Simulation summary

r2SCAN predicts that Zn4P6N12S [I-43m] has an elastic constant (C11) of 256 GPa, an elastic constant (C12) of 121 GPa and an elastic constant (C44) of 103 GPa.

r2SCAN gives Ca3Ni6PdB2 [R-3m] a plasma energy of 2.6 eV, a root mean square Fermi speed of 0.41 ×10⁶ m/s, a coupling weighted logarithmic mean phonon energy of 24 meV, a coupling weighted root mean square phonon energy of 36 meV, a lambda times mean square phonon energy of 160 meV² and a phonon energy below which half of lambda lies of 22 meV.

r2SCAN gives Y2CF2 [P-3m1] (at 600 K) a frequency below which heat is carried in 100 nm grains (50%) of 111 cm-1 and a frequency below which heat is carried in 100 nm grains (90%) of 313 cm-1.

r²SCAN+U gives Ni2Te3O8 [C2/c] (at 600 K) a median free path (heat carriers) of 15 nm, a median speed (heat carriers) of 2.3 km/s and a median lifetime (heat carriers) of 6.0 ps.